Computed values

| Compound | Symmetry | Method | ΔHf [eV per atom] |
|---|---|---|---|
| ZnSnSe3 | P2221 | r²SCAN+rVV10 | -0.56 |
| GaCuYSi | Cmcm | DFT-r2SCAN | -0.68 |
| Mn₂ZnN₃ | Immm | DFT-r2SCAN | -0.33 |
| Ta₃CsO₈ | R-3m | DFT-HSE06 | -2.82 |
| KCsSb | R-3m | DFT-r2SCAN | -0.54 |
| AlZn₃Ni₈Nb₄ | Pm-3m | DFT-r2SCAN | -0.29 |
| chalcopyrite zinc germanium nitride | - | DFT-r2SCAN | -0.32 |
| IrRe₇ | P6₃/mmc | DFT-r2SCAN | -0.09 |
| Al₄CuSc | P4/mmm | DFT-r2SCAN | -0.39 |
| GaSnNbO6 | P-421m | DFT-HSE06 | -2.13 |
| Sn₄AlGaK₂ | P2₁ | DFT-r2SCAN | -0.22 |
| I-copper tungsten selenide | - | DFT-HSE06 | -0.40 |
| CrV₂Ta₃C | Fd-3m | DFT-r2SCAN | -0.31 |
| CaBi3Ge3As5O24 | P3 | DFT-r2SCAN | -1.63 |
| NiNb₂Se₆ | C2/m | r²SCAN+rVV10 | -0.70 |
| SiB₄As₃ | I-42m | DFT-r2SCAN | 0.02 |
| AlIr₂ReY₄CaH₂₄ | R3m | DFT-r2SCAN | -0.53 |
| Sc7Se8 | Fm-3m | DFT-r2SCAN | -1.91 |
| Mo₂V₂O₁₁ | C2 | r²SCAN+U | -2.01 |
| ZnBe₃Cu₄ | P4/mmm | DFT-r2SCAN | -0.11 |
| BeP2 | P41212 | DFT-HSE06 | -0.39 |
| Pt₃S | I4/mmm | r²SCAN+rVV10 | -0.01 |
| In₂TlRbSe₄ | I422 | r²SCAN+rVV10 | -0.89 |
| Hf₅O₂S₈ | C2/m | r²SCAN+rVV10 | -2.18 |
| HgCd2Pt3Te6Cl6 | P-31m | r²SCAN+rVV10 | -0.80 |
| Mo6OsGe | Pm-3 | DFT-r2SCAN | -0.05 |
| VWO4 | P2/c | HSEsol | -2.37 |
| Mn₁₉Co₄Se₁₄ | P-4m2 | DFT-r2SCAN | -0.70 |
| vacancy-ordered double perovskite cesium tellurium chloride | - | r²SCAN+rVV10 | -1.61 |
| InAlB₂O₆ | R-3 | DFT-r2SCAN | -2.63 |
| Hf2Co3Ni | R-3m | DFT-r2SCAN | -0.32 |
| Be2GeO4 | R-3 | DFT-HSE06 | -2.39 |